Within rev-vdW-DF2, the band of the Ge-Cl stretch of Cl bonded to Ge (one mode per cell) at the reacting site before the step Cl* + H* → HCl(g) (at two neighbouring top atoms (Ge-Cl and Ge-H)) on H-terminated Si(111) (apart from the reaction site) (A_cell = 1.2 nm²) (remark: not checked against measurements) is found to have an IR band intensity per simulation cell (electric field along the surface normal) of 13 km/mol.
The band of the symmetric C-H stretch of CH3 bonded to O (3 modes per cell) at the reacting site before the step O-Hf(OMe)3* + H2S → O-Hf(OMe)2(SH)* + MeOH (earlier: Hf(OMe)4 monomer binds at O-H and loses OMe as MeOH) on low-cristobalite SiO2(101) (single-silanol coverage: 4.9 nm⁻²) (A_cell = 1.6 nm²) was studied in rev-vdW-DF2 (remark: not checked against measurements), where its IR band intensity per simulation cell (electric field along the surface normal) equals 81 km/mol.
Within r2SCAN+rVV10, the band of the bend of OH bonded to two Al and Zn (the 2nd highest in wavenumber of 3 such; one mode per cell) at the reacting site after the step O-SiMe3* + ZnEt2 → O-ZnEt* + SiMe3Et (earlier: SiMe3(NMe2) binds at O-H and loses NMe2 as HNMe2) on (0001)-oriented α-Al2O3 with a hydroxylated surface (15.3 bridging OH sites/nm²) (A_cell = 1.4 nm²) (remark: not checked against measurements; the product may have lower forms) is found to have an IR band intensity per simulation cell (electric field along the surface normal) of 37 km/mol.
The band of the umbrella of CH3 bonded to Si (3 modes per cell) at the reacting site after the step SiMe3(NMe2) → SiMe3* + NMe2* on bare Au(111) surface (A_cell = 1.2 nm²) was studied in rev-vdW-DF2 (remark: not checked against measurements; the real surface's full reconstruction is left out; the product may have lower forms), where its IR band intensity per simulation cell (electric field along the surface normal) equals 0.8 km/mol.